Computed values

r2SCAN+SOC gives the (10-10) surface of PtAg5 in P-62m (8.5 Å film) an electronic DOS in a window of about ±0.2 eV centered on the Fermi energy of 0.291 states/eV per atom.
mBEEF predicts that the (110) surface of Hf2ZrNi in P4/mmm (4.5 Å film) has an electronic DOS in a window of about ±0.2 eV centered on the Fermi energy of 1.097 states/eV per atom.
DFT (PBEsol) gives a (001) film of BaSnBi2 (about 9 Å thick (on the ordered crystal's own axes)) an electronic DOS in a window of about ±0.2 eV centered on the Fermi energy of 0.543 states/eV per atom.
PBEsol+SOC gives a (101̄0)-cut slab of ordered Ba₀.₅Sr₀.₅ (about 11 Å thick, with Cs for the outermost Ba) an electronic DOS in a window of about ±0.2 eV centered on the Fermi energy of 1.683 states/eV per atom.
DFT (PBEsol) gives HfO₄W (100) in No. 65 (13.5 Å film) an electronic DOS in a window of about ±0.2 eV centered on the Fermi energy of 0.378 states/eV per atom.
HSE06 hybrid DFT gives Co₃Cu (112̄0) in No. 166 (4.9 Å film) (remark: doubtful: the cells may be in different spin or electronic states, so their differences needn't come from the stated change) an electronic DOS in a window of about ±0.2 eV centered on the Fermi energy of 0.189 states/eV per atom, a spin polarisation near the Fermi level of 37.51 % and a maximum site-projected spin moment of 2.243 Bohr magnetons.
r2SCAN meta-GGA gives ordered Mg₀.₇₅Zn₀.₂₅Au (110) in No. 123 (9.2 Å film) an electronic DOS in a window of about ±0.2 eV centered on the Fermi energy of 0.299 states/eV per atom.
MVS predicts that GaPtSi (100) in No. 129 (10.3 Å film) (remark: doubtful) has an electronic DOS in a window of about ±0.2 eV centered on the Fermi energy of 0.370 states/eV per atom.